Crystal; Space group; Case; Functional; Remark; Substitution energy [eV]
tetragonal Hf3Si2; P4/mbm, #127; indium incorporated on the silicon sublattice (In_Si), 1 in every 12 substituted; LDA; doubtful: it includes the strain energy of another functional's geometry; 2.13
tetragonal Ru5Sn7; I4mm, #107; indium incorporated on the tin sublattice (In_Sn) (site 3 of 3), 1 in every 21 substituted; HSE06; doubtful: it includes the strain energy of another functional's geometry; 0.33
Ag2Mo2O7; P-1; Hg substituting for Ag (5-fold site), 1 in 8; PBEsol; doubtful; 0.35
hexagonal WSTe; P-6m2, #187; arsenic incorporated on the tellurium sublattice (As_Te), 1 in every 8 substituted; PET-OMAD-S+D3(BJ) (machine-learned potential); -; -0.01
M'-lutetium orthotantalate; P2/c, #13; gold incorporated on the tantalum sublattice (Au_Ta), 1 in every 4 substituted; PBEsol; -; 11.46
B2 PdAl; Pm-3m; Pb substituting for Al, 1 in 16; PBEsol; -; 2.49
orthorhombic SnGeSi10; Pmm2, #25; phosphorus incorporated on the silicon sublattice (P_Si) (site 8 of 10), 1 in every 20 substituted; HSE06; doubtful: it includes the strain energy of another functional's geometry; 0.28
tetragonal copper monoxide (CuO); P42/mmc, #131; gallium incorporated on the copper sublattice (Ga_Cu), 1 in every 16 substituted; MACE-MPA-0 (machine-learned potential); -; -1.67
orthorhombic MgPt3O6; Cmmm, #65; sodium incorporated on the magnesium sublattice (Na_Mg), 1 in every 6 substituted; r2SCAN-L; doubtful: it includes the strain energy of another functional's geometry; 2.42
Ag3Al; C2/c; Au substituting for Ag (next to 8 Ag and 4 Al), 1 in 24; r2SCAN+SOC; doubtful: it includes the strain energy of another functional's geometry; -0.47
La4Ag3Zn; P4/mmm; In substituting for Zn, 1 in 4; HSE06; -; -0.51
LiNbO3-type magnesium titanium trioxide; R3c, #161; strontium incorporated on the titanium sublattice (Sr_Ti), 1 in every 8 substituted; AM05; doubtful: it includes the strain energy of another functional's geometry; 7.11
monoclinic Ta2W3Mo2; C2/m, #12; hafnium incorporated on the tantalum sublattice (Hf_Ta), 1 in every 8 substituted; SevenNet-0 (machine-learned potential); -; 0.47
triclinic ordered Hf0.5Zr0.25Ti0.25Se2; P1, #1; antimony incorporated on the selenium sublattice (Sb_Se) (site 4 of 8), 1 in every 16 substituted; rVV10; doubtful: it relaxed to a cell whose proportions differ from the given one's by over 8%; 2.28
rhombohedral Y3ScO6; R-3, #148; nickel incorporated on the scandium sublattice (Ni_Sc) (site 1 of 2), 1 in every 4 substituted; PBEsol; doubtful; 7.64
Ta3W2; I4/mmm; Re substituting for W, 1 in 10; r2SCAN; -; -1.00
NiAs-type SnCu; P63/mmc; Pt substituting for Cu, 1 in 16; HSE06; -; -1.51
cubic aluminium nitride (AlN); Fm-3m, #225; zinc incorporated on the aluminum sublattice (Zn_Al), 1 in every 16 substituted; WC; doubtful: it includes the strain energy of another functional's geometry; 4.26
MnRhAsO; P4/nmm; Cl substituting for O, 1 in 8; r2SCAN; -; 2.54
trigonal magnesium diiodide (MgI2); P3m1, #156; sulfur incorporated on the iodine sublattice (S_I) (site 3 of 6), 1 in every 24 substituted; HSE06+D3(BJ); doubtful: it includes the strain energy of another functional's geometry; 1.97
triclinic GaB5P6; P1, #1; mercury incorporated on the boron sublattice (Hg_B) (site 3 of 5), 1 in every 10 substituted; r2SCAN+rVV10+SOC; doubtful: it includes the strain energy of another functional's geometry; 3.23
tetragonal Ba2YO3F; P4/nmm, #129; strontium incorporated on the barium sublattice (Sr_Ba) (5-fold site), 1 in every 8 substituted; PET-OMat-S (machine-learned potential); -; -0.04
monoclinic Cu2ZnSnSe3Te; Cm, #8; gold incorporated on the zinc sublattice (Au_Zn), 1 in every 4 substituted; HSE06; doubtful: it includes the strain energy of another functional's geometry; 1.93
monoclinic ordered Sn0.6Ge0.4; Cm, #8; arsenic incorporated on the germanium sublattice (As_Ge) (next to 3 Ge and 1 Sn), 1 in every 12 substituted; HSE06; -; 0.29
rhombohedral Zr2PS2; R-3m, #166; carbon incorporated on the sulfur sublattice (C_S), 1 in every 14 substituted; HSE06+D3(BJ); -; 4.12
orthorhombic TaIr; Pmma, #51; arsenic incorporated on the iridium sublattice (As_Ir) (site 1 of 2), 1 in every 12 substituted; HSE06; -; 1.56
BeCdSn2As4; I-4; Si substituting for Sn (site 2 of 2), 1 in 8; MS-B86bl; doubtful: it includes the strain energy of another functional's geometry; 0.01
tetragonal ordered ZnSn0.5Si0.5P2; I-4, #82; lead incorporated on the silicon sublattice (Pb_Si), 1 in every 5 substituted; optB86b-vdW; doubtful: it includes the strain energy of another functional's geometry; 1.56
tetragonal HfIr5Al4; P4/mmm, #123; silver incorporated on the iridium sublattice (Ag_Ir) (13-fold site), 1 in every 20 substituted; r2SCAN; -; 2.26
tetragonal CaCo4P2; P42/mnm, #136; yttrium incorporated on the calcium sublattice (Y_Ca), 1 in every 4 substituted; HSE06; -; -1.16
orthorhombic Tl2Pd3Se4; Fmmm, #69; magnesium incorporated on the thallium sublattice (Mg_Tl), 1 in every 8 substituted; PBEsol; -; 0.09
trigonal Zr6PtSb2; P31m, #157; indium incorporated on the antimony sublattice (In_Sb), 1 in every 12 substituted; PBEsol; -; 1.48